InMoO₄F (space group C2/m, no. 12), arsenic incorporated on the oxygen sublattice (site 3 of 3), substituted fraction x = 1/16
functional: r2SCANh
computed largest energy gap near the Fermi level: 2.128 eV
computed occupied-unoccupied gap: 2.128 eV
net spin magnetization integrated over the cell: 1 Bohr magnetons
largest local spin magnetic moment μ_spin: 0.377 Bohr magnetons